DFT results

orthorhombic ordered W0.5Mo0.5O3 (Pmma, No. 51) by DFT-PBEsol (remark: doubtful: the gap is so narrow that the bands may be inverted) → directional harmonic mean hole mass ⟨1/m_h*⟩⁻¹ 1.710 m₀
monoclinic iridium platinum palladium silicide (IrPt2PdSi4) (Pm, No. 6), +1% biaxial strain in the (001) plane by DFT-r2SCAN → DOS within ~0.2 eV of E_F 0.226 states/eV per atom, E(ε) − E(0) 2.918 meV/atom, average of the two in-plane principal stresses (tension taken as positive) 3.096 GPa
orthorhombic lithium chromium oxide (LiCr3O8) (Pnnm, No. 58), spins ferromagnetic by revTPSS → highest spin moment of any atom 2.624 μB
TaSiC2 (P3m1), +2.25% biaxial strain in the (0001) plane, other dimensions held by WC → DOS within ~0.2 eV of E_F 0.205 states/eV per atom
cubic CdAu3 intermetallic (Pm-3m, No. 221) by WC → computed VBM–CBM gap 0.0 eV
monoclinic ordered BiSbSe1.5Te1.5 (Pm, No. 6), +4.5% shear strain between [100] and [010] by PBE+D3(BJ) → computed VBM–CBM gap 0.2 eV
orthorhombic ruthenium iridium vanadium oxide (RuIr2VO8) (Cmm2, No. 35) by DFT-PBE → volumetric mass density 8.666 g/cm^3, nearest-neighbor distance averaged over all atoms 1.947 Å, a 6.400 Å, unit-cell parameter b 6.417 Å, lattice constant c 6.201 Å, mean bond length between the V site and its 6 nearest neighbours 1.934 Å
MoFeCo2P2 (P-62m), +2% uniaxial strain along [0001] by SevenNet-0 (machine-learned potential) → volume per atom 12 A^3/atom
tetragonal zinc titanium cobalt carbide (ZnTiCo6C2) (P4/mmm, No. 123) by DFT-r2SCAN → volume per atom 10 A^3/atom
monoclinic ordered Sc0.25Ga0.25Al0.5N (Cm, No. 8), at 5 GPa by DFT-PBE → longest Al–neighbour distance in the first coordination sphere 1.959 Å, dilatation ΔV/V -2.771 %
CuAu-ordered Ga0.5Al0.5N, -1% biaxial strain in the (110) plane by HSE06@PBE → computed VBM–CBM gap 4.0 eV
AgCuAl2 (Pmm2), +1.5% uniaxial strain along [001] by DFT-r2SCAN → DOS within ~0.2 eV of E_F 0.229 states/eV per atom, mean magnitude of the group velocity on the Fermi surface 8.515 10⁵ m/s, E(ε) − E(0) 0.911 meV/atom, uniaxial stress (+ tensile, − compressive) 1.523 GPa
orthorhombic CrNSiW (Pmm2, No. 25), on the lattice of WMoSiN by r2SCAN+rVV10 → DOS within ~0.2 eV of E_F 0.553 states/eV per atom, mean magnitude of the group velocity on the Fermi surface 2.897 10⁵ m/s, spin polarization near E_F 22.07 %, highest spin moment of any atom 2.205 μB
tetragonal ordered In0.5Ga0.5As (P4/mmm, No. 123) by DFT-r2SCAN → volumetric mass density 6.332 g/cm^3, nearest-neighbor distance averaged over all atoms 2.791 Å, a 3.592 Å, lattice constant c 6.798 Å, mean bond length between the As site and its 9 nearest neighbours 3.015 Å
alpha-TiNBr (Pmmn), -3% uniaxial strain along [001] by vdW-DF-C09 (remark: without LO-TO splitting) → highest optical phonon frequency at Γ 651 cm^-1
monoclinic hafnium platinum selenide (HfPtSe4) (C2/m, No. 12) by r2SCAN+rVV10 → volume per atom 24 A^3/atom
orthorhombic yttrium iron cobalt boride (Y2FeCo3B4) (C222, No. 21), +1.2% uniaxial strain along [001] by revPBE → DOS within ~0.2 eV of E_F 0.407 states/eV per atom
ilmenite-type NaNbO3 by SevenNet-0 (machine-learned potential) → ΔE_f -2.5 eV/atom [expt.: NaNbO3 (rhombic, Pbcm): formation enthalpy -1325 kJ/mol (298 K)]
tetragonal CHf2N2Ti (I4mm, No. 107), -0.5% biaxial strain in the (001) plane by PW91 → DOS within ~0.2 eV of E_F 0.308 states/eV per atom
HfVSe2Te2, sheet, +2% uniaxial strain along a shortest lattice vector by DFT-PBEsol → magnetic moment per atom 0.2 Bohr magnetons per atom
rhombohedral ordered BeIr2Ga0.5Al0.5 (R-3m, No. 166), +1.6% biaxial strain in the (0001) plane by DFT-PBEsol → computed VBM–CBM gap 0.0 eV
LiCaBi (F-43m) by DFT (LDA) → directional harmonic mean hole mass ⟨1/m_h*⟩⁻¹ 1.190 m₀, Voigt–Reuss–Hill shear modulus 14.37 GPa, Hill-averaged Young's modulus 37.44 GPa, C11 53.82 GPa, C12 20.56 GPa
PtSSe, sheet by DFT (LDA) (remark: doubtful) → E_vac − E_CBM 4.8 eV
orthorhombic manganese nickel fluoride (MnNiF4) (Cmmm, No. 65), +1.5% biaxial strain in the (100) plane by DFT-PBEsol → longest Ni–neighbour distance in the first coordination sphere 2.040 Å, out-of-plane strain normal to (100) -0.863 %